Within DFT (r2SCAN), a neutral vanadium monovacancy (site 1 of 2) in monoclinic C6Nb3V2W (Pm, no. 6) (simulation box of 24 atoms) is found to have a density of states within about 0.4 eV of the Fermi energy of 0.364 states/eV per atom.
tetragonal FeNiPt2 (P4/mmm, no. 123) was studied in DFT (PBEsol), where its density of states within about 0.4 eV of the Fermi energy equals 0.956 states/eV per atom, its spin polarisation near the Fermi level equals -50.68 % and its largest local magnetic moment (spin contribution) equals 3.174 μ_B.
Within r2SCAN+SOC, orthorhombic Ag3Cu3HgPt (Pmmm, no. 47) is found to have a density of states within about 0.4 eV of the Fermi energy of 0.265 states/eV per atom.
A neutral Mo monovacancy (site 2 of 4) in triclinic Mo4P6TaW (P1, no. 1) (simulation box of 36 atoms) was studied in HSEsol, where its density of states within about 0.4 eV of the Fermi energy equals 0.310 states/eV per atom.
A neutral Si monovacancy in rhombohedral Ca2PtSi (R3m, no. 160) (simulation box of 28 atoms) was studied in DFT (r2SCAN), where its density of states within about 0.4 eV of the Fermi energy equals 0.613 states/eV per atom.
monoclinic MgO4Ru (P2/c, no. 13) was studied in hybrid DFT (HSE06), where its density of states within about 0.4 eV of the Fermi energy equals 0.268 states/eV per atom.
Within DFT (r2SCAN), a neutral vanadium monovacancy in cubic TiV2 (Fd-3m, no. 227) (simulation box of 24 atoms) is found to have a density of states within about 0.4 eV of the Fermi energy of 1.509 states/eV per atom.
tetragonal Ru3Si2V (P4/mmm, no. 123) was studied in HSE12s, where its density of states within about 0.4 eV of the Fermi energy equals 0.208 states/eV per atom, its spin polarisation near the Fermi level equals 40.74 % and its largest local magnetic moment (spin contribution) equals 1.579 μ_B.
A neutral Mg-on-In antisite in rhombohedral InMg2N (R-3m, no. 166) (simulation box of 28 atoms) was studied in DFT (PBEsol), where its density of states within about 0.4 eV of the Fermi energy equals 0.253 states/eV per atom.
Within GAM, La8As2PNS3 (C2/m) is found to have a density of states within about 0.4 eV of the Fermi energy of 1.131 states/eV per atom and a mixing energy relative to La8P3NS3 and La8As3NS3 in the R-3m structure of 2.844 meV atom⁻¹.
A neutral W-on-Ru antisite (next to 2 Mo, 8 Ru and 2 W) in hexagonal ordered W0.25Mo0.75Ru3 (P-6m2, no. 187) (simulation box of 48 atoms) was studied in r2SCAN-L, where its density of states within about 0.4 eV of the Fermi energy equals 0.978 states/eV per atom.
Within hybrid DFT (HSE06), a neutral Ir-on-Mg antisite in tetragonal InIr2Mg (P4/mmm, no. 123) (simulation box of 32 atoms) is found to have a density of states within about 0.4 eV of the Fermi energy of 0.256 states/eV per atom.